Simulation summary

Within r2SCAN (VASP), Sc replacing Ga at the coherent twin interface with (111) twin plane in cubic gallium arsenide (GaAs) (space group F4̄3m, #216) (a rotation twin, charge 0, relative to its site in the bulk) (remark: not checked against measurements) is found to have a site energy (1.2 Å from the fault's middle towards the anion face, in hexagonal stacking) of -0.059 eV, a site energy (2.0 Å from the fault's middle towards the cation face, in cubic stacking) of -0.064 eV, a site energy (4.5 Å from the fault's middle towards the anion face, in cubic stacking) of -0.005 eV and a site energy (5.3 Å from the fault's middle towards the cation face, in cubic stacking) of 0.002 eV.

Within r2SCAN (VASP), N in an interstitial site at the intrinsic (111) stacking fault in cubic Ru (space group Fm3̄m, #225) (relative to its lowest site in the bulk) (remark: not checked against measurements) is found to have a site energy (0.0 Å from the fault's middle, beside 6 Ru) of 2.092 eV, a site energy (2.3 Å from the fault's middle, beside 6 Ru) of 1.050 eV and a site energy (4.3 Å from the fault's middle, beside 6 Ru) of 0.112 eV.

Sn on Ge's site at the extrinsic stacking fault on (111) in Ge (space group Fd-3m) (charge 0, relative to its site in the bulk) was studied in r2SCAN (VASP) (remark: not checked against measurements), where its site energy (1.2 Å from the fault's middle, in cubic stacking) equals -0.012 eV, its site energy (2.0 Å from the fault's middle, in hexagonal stacking) equals -0.031 eV, its site energy (4.5 Å from the fault's middle, in hexagonal stacking) equals -0.032 eV, its site energy (5.3 Å from the fault's middle, in cubic stacking) equals -0.014 eV and its site energy (8.6 Å from the fault's middle, in cubic stacking) equals 0.002 eV.

Within r2SCAN (VASP), Sb on Si's site at the intrinsic stacking fault on (111) in Si (space group Fd-3m) (charge +1, relative to its site in the bulk) (remark: not checked against measurements; may be wrong, to judge by measurements) is found to have a site energy (0.4 Å from the fault's middle, in hexagonal stacking) of -0.050 eV, a site energy (2.8 Å from the fault's middle, in hexagonal stacking) of -0.043 eV, a site energy (3.6 Å from the fault's middle, in cubic stacking) of -0.005 eV, a site energy (5.9 Å from the fault's middle, in cubic stacking) of 0.001 eV and a site energy (9.8 Å from the fault's middle, in cubic stacking) of 0.000 eV.

Substitutional Ti on the Si site at the (6,2) double Shockley stacking fault on the (0001) plane in hexagonal SiC (space group P6₃mc, #186) (4H polytype, Zhdanov numbers counted towards the Si face, charge 0, relative to its cubic site in the bulk) was studied in PBEsol on rescaled r2SCAN geometries (VASP) (remark: not checked against measurements), where its site energy (0.9 Å from the fault's middle towards the anion face, in cubic stacking) equals 0.059 eV, its site energy (1.6 Å from the fault's middle towards the cation face, in cubic stacking) equals 0.057 eV and its site energy (4.1 Å from the fault's middle towards the cation face, in cubic stacking) equals 0.055 eV.

Within r2SCAN (VASP), Na in an interstitial site at the intrinsic (111) stacking fault in cubic aluminum phosphide (AlP) (space group F4̄3m, #216) (charge +1, relative to its lowest site in the bulk on the polar fault's lower-energy side) (remark: not checked against measurements; uncertain by about 0.005 eV from the potential step across the fault) is found to have a site energy (11.5 Å from the fault's middle towards the anion face, beside 4 Al and 6 P) of 0.070 eV and a site energy (11.5 Å from the fault's middle towards the cation face, beside 4 P) of 0.060 eV.

O on P's site at the intrinsic stacking fault on (111) in InP (space group F-43m) (charge +1, relative to its site in the bulk on the polar fault's lower-energy side) was studied in PBEsol on rescaled r2SCAN geometries (VASP) (remark: not checked against measurements; uncertain by about 0.005 eV from the potential step across the fault), where its site energy (0.4 Å from the fault's middle towards the anion face, in hexagonal stacking) equals 0.004 eV and its site energy (3.0 Å from the fault's middle towards the cation face, in hexagonal stacking) equals -0.017 eV.

O in an interstitial site at the intrinsic (111) stacking fault in cubic Ag (space group Fm3̄m, #225) (relative to its lowest site in the bulk) was studied in r2SCAN (VASP) (remark: not checked against measurements), where its site energy (0.0 Å from the fault's middle, beside 6 Ag) equals -0.180 eV, its site energy (2.3 Å from the fault's middle, beside 6 Ag) equals -0.100 eV, its site energy (2.9 Å from the fault's middle, beside 4 Ag) equals 0.379 eV, its site energy (4.8 Å from the fault's middle, beside 6 Ag) equals -0.004 eV and its site energy (12.4 Å from the fault's middle, beside 4 Ag) equals 0.404 eV.

Substitutional As on the Sb site at the (111) intrinsic stacking fault in cubic aluminum antimonide (AlSb) (space group F4̄3m, #216) (charge 0, relative to its site in the bulk) was studied in r2SCAN (VASP) (remark: not checked against measurements), where its site energy (0.5 Å from the fault's middle towards the anion face, in hexagonal stacking) equals 0.021 eV, its site energy (3.1 Å from the fault's middle towards the cation face, in hexagonal stacking) equals 0.016 eV, its site energy (4.0 Å from the fault's middle towards the anion face, in cubic stacking) equals 0.007 eV and its site energy (11.2 Å from the fault's middle towards the anion face, in cubic stacking) equals 0.000 eV.

Within RPBE on rescaled r2SCAN geometries (VASP), P replacing Al at the coherent twin interface with (111) twin plane in cubic Al (space group Fm3̄m, #225) (relative to its site in the bulk) (remark: not checked against measurements; a lower structure may be missing) is found to have a site energy (0.0 Å from the fault's middle, in hexagonal stacking) of -0.052 eV and a site energy (2.3 Å from the fault's middle, in cubic stacking) of -0.065 eV.

The solute Cd on the (100) surface of Ni (space group Fm-3m) (unreconstructed, with the step along [011], on the vicinal (9 -1 1) surface with terraces 11.0 Å wide, one Cd per 7.3 Å of step, relative to Cd in place of a top-layer Ni atom in the terrace's middle) was studied in PBEsol (remark: not checked against measurements), where its site energy (in place of a step-edge Ni atom) equals -0.08 eV, its site energy (in place of a top-layer Ni atom at the step's foot) equals 0.67 eV, its site energy (attached to the step as an adatom, with the extra Ni atom at the bulk's energy) equals -0.10 eV and its site energy (as an adatom on the terrace, with the extra Ni atom at the bulk's energy) equals 0.29 eV.

Substitutional Sb on the Ga site at the (111) intrinsic stacking fault in cubic gallium phosphide (GaP) (space group F4̄3m, #216) (charge 0, relative to its site in the bulk) was studied in PBEsol on rescaled r2SCAN geometries (VASP) (remark: not checked against measurements), where its site energy (0.4 Å from the fault's middle towards the cation face, in hexagonal stacking) equals -0.275 eV and its site energy (2.8 Å from the fault's middle towards the anion face, in hexagonal stacking) equals -0.041 eV.